[DFT (PBEsol)] Mo [Im-3m], randomly placed Ag atoms on Mo sites, 3.0 per 100 lattice sites: density = 10.5 g/cc, volumetric strain with respect to the ideal crystal with an equal number of sites (error bar of at least 0.5 percentage points) = 0.2 %
[rev-vdW-DF2] solid Ga2(tBu)4(CH5N2)2 (CH5N2 has SMILES C[N-]N), molecular lattice, sp. gr. P21/c, primitive-cell Z = 2, hypothetical packing borrowed from the Al congener, ordered version of a disordered structure: density = 1.290 g/cc, lattice parameter (unique axis) = 11.961 Å, wavenumber of the lowest-lying optical phonon at the Brillouin zone center = 25 cm-1
[rev-vdW-DF2] solid Re(C6H5O)(CO)3 (C6H5O has SMILES [O-]C=C1C=CC=C1), crystalline molecular solid, P21/c symmetry, primitive-cell Z = 4: density = 2.663 g/cc, lattice parameter (unique axis) = 11.527 Å, wavenumber of the lowest-lying optical phonon at the Brillouin zone center = 26 cm-1
[DFT (PBEsol)] Ta2N [P-3m1], randomly placed Cu atoms on Ta sites, 12.1 per 100 lattice sites, or 18% of the Ta sites: density = 14.2 g/cc, volumetric strain with respect to the ideal crystal with an equal number of sites (error bar of at least 0.5 percentage points) = -1.8 %
[DFT (PBEsol)] nickel monosilicide [Pnma], random substitution of nickel by ruthenium, c = 3.1/100 per lattice site, or 6% relative to Ni sites only: density = 6.20 g/cc, volumetric strain with respect to the ideal crystal with an equal number of sites (error bar of at least 0.5 percentage points) = 1.2 %
[DFT (PBEsol)] elemental ruthenium [P63/mmc], random substitution of ruthenium by zirconium, 3.1 defects per 100 lattice sites: density = 12.5 g/cc, volumetric strain with respect to the ideal crystal with an equal number of sites (error bar of at least 0.5 percentage points) = 1.5 %
[r2SCAN meta-GGA] non-crystalline In-Sn-Zn oxide with In, Sn and Zn in a 1:1:1 molar ratio (remark: a learned potential made the glass; this method missed its lab check): density = 6.49 g/cm³
[DFT (PBEsol)] titanium disilicide [Fddd], random substitution of titanium by tungsten, c = 11.9/100 per lattice site, or 36% relative to Ti sites only: density = 6.23 g/cc, volumetric strain with respect to the ideal crystal with an equal number of sites (error bar of at least 0.5 percentage points) = -1.6 %
[rev-vdW-DF2] solid Hf(iPr-amd)2Cl2, molecular crystal, space group P21/c, Z = 8 in the primitive cell, hypothetical structure based on the Zr analogue: density = 1.681 g/cc, lattice parameter (unique axis) = 30.580 Å
[DFT (PBEsol)] FeSi2 [P4/mmm], randomly placed Si vacancies, 6.2 per 100 lattice sites, or 9% of the Si sites, begun with parallel moments (remark: not fully relaxed): density = 4.89 g/cc, volumetric strain with respect to the ideal crystal with an equal number of sites (error bar of at least 0.5 percentage points) = -1.1 %
[r²SCAN+rVV10] N-doped m-Hf0.5Zr0.5O2 (P21/c), 3.12% of anion sites substituted, with 1.56% compensating O vacancies, Hf16Zr16O61N2 SQS supercell, one configuration, matched to the polar phase's (111) plane at -2% biaxial strain, own lowest-energy orientation (remark: the monoclinic phase is strongly distorted): density = 7.988 g/cc, effective frequency of the polar phonons = 318 cm-1
[rev-vdW-DF2] solid Ga(C9H15O2)3 (C9H15O2 has SMILES CCCCC(C(C)=O)=C(C)[O-]), molecular crystal, space group P-1, Z = 2 in the primitive cell, hypothetical structure based on the Co analogue: density = 1.320 g/cc
[DFT (PBEsol)] aluminium [Fm-3m], random substitution of aluminum by copper, 12.0 defects per 100 lattice sites: density = 3.36 g/cc, volumetric strain with respect to the ideal crystal with an equal number of sites (error bar of at least 0.5 percentage points) = -4.4 %
[r²SCAN+rVV10] HfO2 (polar orthorhombic, No. 29) doped with Sc on 6.25% of cation sites and H on 3.12% of anion sites, zero stress, one Hf30Sc2O62H2 special quasirandom structure (SQS): density = 10.109 g/cc, effective frequency of the polar phonons = 322 cm-1
[rev-vdW-DF2] solid Cr(C9H10S)(CO)3 (C9H10S has SMILES CC1SCc2ccccc21), molecular crystal structure, sp. gr. P21, primitive cell containing 2 f.u.: density = 1.628 g/cc, lattice parameter (unique axis) = 8.798 Å, wavenumber of the lowest-lying optical phonon at the Brillouin zone center = 34 cm-1
[r²SCAN+rVV10] amorphous WO3, over 3 cells of 108 atoms (remark: a learned potential made the glass; its cells are open ones, with large voids): density = 4.88 g/cm³
[DFT (PBEsol)] wolfram [Im-3m], random substitution of tungsten by niobium, 12.0 defects per 100 lattice sites: density = 18.2 g/cc, volumetric strain with respect to the ideal crystal with an equal number of sites (error bar of at least 0.5 percentage points) = 1.4 %
[r²SCAN+rVV10] polar orthorhombic (Pca21) HfO2 with Al on 6.25% of the cation sites and Mo on 3.12% of the cation sites, stress-free, one quasi-random Hf29Al2MoO64 cell: density = 10.047 g/cc, effective frequency of the polar phonons = 298 cm-1
[rev-vdW-DF2] solid Hg(C9H18NS2)2 (C9H18NS2 has SMILES CC(C)CN(CC(C)C)C(=S)[S-]), molecular crystal, space group C2/c, 4 formula units per primitive cell: density = 1.669 g/cc, lattice parameter (unique axis) = 13.489 Å
[DFT (PBEsol)] iridium [Fm-3m], random substitution of iridium by titanium, 5.8 defects per 100 lattice sites: density = 21.6 g/cc, volumetric strain with respect to the ideal crystal with an equal number of sites (error bar of at least 0.5 percentage points) = 0.1 %
[r²SCAN+rVV10] wurtzite GaN with Mg on 12.5% of the cation sites and Sn on 12.5% of the cation sites, stress-free, one quasi-random Ga36Mg6Sn6N48 cell: density = 5.862 g/cc, effective polar-mode frequency perpendicular to the c-axis = 530 cm-1, effective frequency of polar phonons polarised along c = 500 cm-1
[rev-vdW-DF2] solid Sn(C12H20P)2 (C12H20P has SMILES CC(C)(C)c1ccc(C(C)(C)C)[p-]1), disordered molecular crystal modeled as ordered, space group P21/c, 8 formula units in the primitive cell: density = 1.333 g/cc, lattice parameter (unique axis) = 19.968 Å
[rev-vdW-DF2] solid Er(bipy)(C6H9O2)3 (C6H9O2 has SMILES CCC(=O)C=C(C)[O-]), crystalline molecular solid, P21/c symmetry, primitive-cell Z = 4: density = 1.629 g/cc, lattice parameter (unique axis) = 22.894 Å
[r²SCAN+rVV10] In2O3 in non-crystalline form, over 5 supercells of 105 atoms each (remark: a learned potential made the glass): density = 7.03 g/cm³